Simulation summary

Crystal; Symmetry; System; Theory; Remark; Result; measured
monoclinic KBaBO3; C2/m, #12; -; r²SCAN; -; average volume per atom 15.4 Å^3/atom; -
tetragonal ordered AgBr0.2I0.8; I4/mmm, #139; -1% (110) biaxial strain; r²SCAN; -; average volume per atom 27.6 Å^3/atom; -
CaAu2GeS2Se2; C2; -; HSE12; -; calculated min. direct gap 2.503 eV; -
orthorhombic ordered CuSn0.5Si0.5O3; Pmm2, #25; -; PBEsol+SOC; not the ground state; "max. atomic spin moment m_s 0.582 Bohr magnetons; maximum absolute local orbital moment 0.050 Bohr magnetons"; -
tetragonal intermetallic MgZr2Rh; P4mm, #99; at 4.5 gigapascals; HISS; -; average volume per atom 18.8 Å^3/atom; -
trigonal intermetallic PdAuIn2; P-3m1, #164; -; PET-OMat-S (machine-learned potential); -; B_0 71 GPa; -
monoclinic ordered In0.25Al0.75P0.5Sb0.5; Cm, #8; -; SCAN0; -; calculated VBM–CBM gap 2.15 eV; -
La2Ni3Si; P-6m2; -; PBEsol; -; room-temperature resistivity 38.9 μΩ-cm; -
NbMoPt6; P-6m2; -; rSCAN; doubtful: it includes the strain energy of another functional's geometry; ΔE_f -0.46 eV atom⁻¹; -
trigonal HfPtSe3Te; P3m1, #156; +1.5% (0001) biaxial strain; HSE06+D3(BJ); -; "strain energy 5.131 meV/atom; ⟨σ_∥⟩ (tension positive) 2.347 GPa"; -
tetragonal SnSbO2I; I4mm, #107; -; LDA; doubtful: it includes the strain energy of another functional's geometry; ΔE_f -1.35 eV atom⁻¹; -
cubic intermetallic Y2CuAu; Fm-3m, #225; -; r²SCAN; -; "mass density 8.257 g cm⁻³; average nearest-neighbor distance 3.059 Å; lattice parameter a 7.065 Å; mean Au-site bond distance (CN = 8) 3.059 Å"; -
Pb3SnS4; R-3m; +1.2% biaxial strain in the (0001) plane; HSE06; -; "calculated min. direct gap 0.579 eV; strain energy 2.009 meV/atom; ⟨σ_∥⟩ (tension positive) 1.017 GPa"; -
Hf3Zn2CdGa6; C2/m; -; r2SCAN+D3(BJ)-ATM; -; average volume per atom 16.6 Å^3/atom; -
orthorhombic ordered In0.5Al0.5P0.5Sb0.5; Pmm2, #25; -2% (001) biaxial strain; LDA; -; average volume per atom 26.0 Å^3/atom; -
cubic intermetallic Mn2CoAl; F-43m, #216; +1.5% shear deformation between [110] and [001]; TASK; doubtful: the run may have ended in a false, metastable or unconverged electronic or spin state; net magnetic moment μ 2.06 Bohr magnetons per atom; unstrained Mn2CoAl (inverse Heusler, F-43m): saturation moment per atom 0.487 μB (arc-melted)
Ta5Ru; Cmmm; +4.5% uniaxial strain along [100]; PET-OMat-S (machine-learned potential); -; softest optical mode frequency at q = 0 (negative if unstable) 98.13 cm-1; -
cubic intermetallic AlScIrPt; F-43m, #216; -; r²SCAN; -; "mass density 12.32 g cm⁻³; average nearest-neighbor distance 2.719 Å; lattice parameter a 6.280 Å; mean Al-site bond distance (CN = 8) 2.719 Å"; -
monoclinic cesium lithium cadmium oxide (CsLiCdO2); C2/m, #12; -; PBEsol; -; total (electronic + ionic) dielectric constant 15.1; -
tetragonal calcium platinum manganese silicide (CaPtMnSi2); I-4m2, #119; -; HSE06; -; ΔE_f -0.73 eV atom⁻¹; -
rhombohedral ordered TiNiGe0.5Si0.5; R3m, #160; -; HSE06; -; calculated min. direct gap 1.520 eV; -
CoNi5; P-6m2; -; LDA; -; calculated VBM–CBM gap 0.00 eV; -
cubic intermetallic HfFeIrAl; F-43m, #216; same cell size and shape as HfFeIrIn; r²SCAN; doubtful: the run may have ended in a false, metastable or unconverged electronic or spin state; max. atomic spin moment m_s 2.099 Bohr magnetons; -
monoclinic scandium indium sulfide (ScInS3); P21/m, #11; +0.75% strain applied along the [010] axis; HSE06+D3; without LO-TO splitting; highest Γ-point phonon frequency 385 cm-1; -
triclinic ZnGa2STe2Se; P1, #1; -1.6% (100) biaxial strain; PET-MAD-S 1.6 (machine-learned potential); -; average volume per atom 26.2 Å^3/atom; -
orthorhombic Cu2CdPbS2Se2; Fmm2, #42; -; r²SCAN; without LO-TO splitting; highest Γ-point phonon frequency 273 cm-1; -
LaPdSiN; P4/nmm; -; PBEsol; -; "density of states N(E) averaged over approximately E_F ± 0.2 eV 0.385 states/eV per atom; polycrystalline shear modulus in the Voigt-Reuss-Hill approximation 62.75 GPa; Young's modulus (Voigt–Reuss–Hill average) 164.5 GPa; elastic constant C11 183.7 GPa; elastic constant C12 113.1 GPa; elastic constant C13 110.4 GPa"; -
monoclinic Ga3AlN3As; Cm, #8; -; r²SCAN; -; density of states N(E) averaged over approximately E_F ± 0.2 eV 0.032 states/eV per atom; -
SrPdSb; P-6m2; -; PET-OMAD-S (machine-learned potential); without LO-TO splitting; highest Γ-point phonon frequency 195 cm-1; -
trigonal calcium indium vanadium fluoride (CaInVF6); P312, #149; -; r2SCANh; -; average volume per atom 17.8 Å^3/atom; -
orthorhombic GaAl2B2N5; Imm2, #44; -; HSE06; -; average volume per atom 8.6 Å^3/atom; -
monoclinic SrMgTi2SnO8; Cm, #8; -; vdW-DF-cx; doubtful: it includes the strain energy of another functional's geometry; ΔE_f -2.81 eV atom⁻¹; -